| crystal | symmetry | theory | result | measured |
|---|---|---|---|---|
| CaSc2S4 | Pnma | r²SCAN | density 2.95 g/cm³; energy above competing phases -5 meV/atom; cohesive energy 5.41 eV/atom | - |
| CuGaSi2P4 | Pc | r²SCAN | density 3.54 g/cm³; energy above competing phases 10 meV/atom; cohesive energy 4.05 eV/atom | - |
| Fe4Co2GaBi2 | Cmcm | r²SCAN | density 9.24 g/cm³; energy above competing phases 272 meV/atom; cohesive energy 3.82 eV/atom; states at Fermi level 0.43 per eV per atom | - |
| RbCa2Th2Ti4VO16 | P-1 | r²SCAN | density 5.64 g/cm³; energy above competing phases 42 meV/atom; cohesive energy 6.70 eV/atom | - |
| beta-manganese sulfide | - | r²SCAN+rVV10 | density 3.45 g/cm³; energy above competing phases -66 meV/atom; cohesive energy 4.37 eV/atom | density = 3.3 g/cm³ (β); MnS (Fm-3m): cohesive energy = 773 kJ/mol, or 4.01 eV per atom (heats of formation) |
| Li5AuO4 | C2/m | r²SCAN | density 4.83 g/cm³; energy above competing phases -16 meV/atom; cohesive energy 3.93 eV/atom | - |
| AcAl3Te6 | P4/ncc | r²SCAN+rVV10 | density 5.19 g/cm³; energy above competing phases -4 meV/atom; cohesive energy 3.89 eV/atom | - |
| Cs3LaF6 | Ia-3 | r²SCAN+rVV10 | density 4.04 g/cm³; energy above competing phases 75 meV/atom; cohesive energy 4.70 eV/atom | - |
| PdAl2Se3 | Cc | r²SCAN | density 4.94 g/cm³; energy above competing phases 173 meV/atom; cohesive energy 3.86 eV/atom | - |
| KLa2Te3 | P-3m1 | r²SCAN+rVV10 | density 5.29 g/cm³; energy above competing phases 9 meV/atom; cohesive energy 4.58 eV/atom; states at Fermi level 0.34 per eV per atom | - |
| TiFeCoAl | F-43m | r²SCAN | density 6.59 g/cm³; energy above competing phases -14 meV/atom; cohesive energy 4.88 eV/atom | - |
| Ti2GeSi3 | Pmma | PBEsol | density 4.87 g/cm³; energy above competing phases 3 meV/atom; states at Fermi level 0.25 per eV per atom | - |
| NiFe2(PO4)2 | P2_1/c | r²SCAN+U | density 4.04 g/cm³; energy above competing phases -7 meV/atom | - |
| ordered Cs1.5K1.5Ba2TaO6 | F222 | r²SCAN+rVV10 | density 5.72 g/cm³; energy above competing phases 136 meV/atom; cohesive energy 5.17 eV/atom | - |
| CoSbTe | Pmn21 | r²SCAN | density 8.16 g/cm³; energy above competing phases -21 meV/atom; cohesive energy 3.36 eV/atom; states at Fermi level 0.22 per eV per atom | CoSbTe (marcasite type, Pnnm): density = 8.11 g/cm³ (298 K, X-ray density) |
| sodium gallate | Pnma | r²SCAN+rVV10 | density 4.25 g/cm³; cohesive energy 4.54 eV/atom | NaGaO2 (β-NaFeO2 type, Pna21): density = 3.91 g/cm³ |
| Sc2ZrGa | P-3m1 | r²SCAN | density 4.94 g/cm³; energy above competing phases 29 meV/atom; cohesive energy 4.53 eV/atom; states at Fermi level 0.83 per eV per atom | - |
| K2PtAs2 | Cmcm | r²SCAN+rVV10 | density 5.15 g/cm³; energy above competing phases 9 meV/atom; cohesive energy 3.41 eV/atom | - |
| Na2Yb9Sn3O4 | Cmmm | r²SCAN+rVV10 | density 9.06 g/cm³; energy above competing phases 58 meV/atom; cohesive energy 4.25 eV/atom; states at Fermi level 0.93 per eV per atom | - |
| Ti2ZnO | Cmcm | r²SCAN | density 5.88 g/cm³; energy above competing phases 97 meV/atom; cohesive energy 4.89 eV/atom; states at Fermi level 0.50 per eV per atom | - |
| LiAlNb2Se4Cl3 | R3 | optB86b-vdW | density 3.83 g/cm³; energy above competing phases 86 meV/atom; states at Fermi level 0.25 per eV per atom | - |
| AlZr12Sn2RuO32 | Fmm2 | r²SCAN | density 6.11 g/cm³; energy above competing phases 60 meV/atom; cohesive energy 6.89 eV/atom | - |
| Sr4CeO6 | R-3c | r²SCAN | density 5.27 g/cm³; energy above competing phases 119 meV/atom; cohesive energy 5.65 eV/atom | - |
| CsRbNi9In11 | R3m | r²SCAN+rVV10 | density 7.24 g/cm³; energy above competing phases 15 meV/atom; cohesive energy 3.62 eV/atom; states at Fermi level 0.46 per eV per atom | - |
| CaIrGe3 | Pm-3n | r²SCAN | density 8.15 g/cm³; cohesive energy 4.70 eV/atom; states at Fermi level 0.299 per eV per atom | - |
| BeAl2B2 | Cmmm | r²SCAN | density 2.88 g/cm³; energy above competing phases 153 meV/atom; cohesive energy 4.59 eV/atom; states at Fermi level 0.19 per eV per atom | - |
| 4H-Ag | P63/mmc | r²SCAN+rVV10 | density 10.57 g/cm³; energy above competing phases 3 meV/atom; cohesive energy 3.17 eV/atom; states at Fermi level 0.26 per eV per atom | Ag (Fm-3m): cohesive energy = 68 kcal/mol (at 0 K); Ag (cubic close-packed, Fm-3m): density = 10.5 g/cm³ |
| TaVO4 | Cmmm | r²SCAN | density 7.39 g/cm³; energy above competing phases 41 meV/atom; cohesive energy 6.90 eV/atom | - |
| CuZn2Si4BN8 | Pmn2_1 | HSE06 | density 4.75 g/cm³; energy above competing phases 176 meV/atom | - |
| SrTh3CN3 | Pm-3m | HSEsol | density 9.91 g/cm³; energy above competing phases 117 meV/atom | - |
| Ca5Y2O7 | I4/mmm | r²SCAN | density 4.23 g/cm³; cohesive energy 5.91 eV/atom; states at Fermi level 0.089 per eV per atom | - |
| Ru3Si | Pnma | r²SCAN | density 10.25 g/cm³; energy above competing phases 169 meV/atom; cohesive energy 6.05 eV/atom; states at Fermi level 0.94 per eV per atom | - |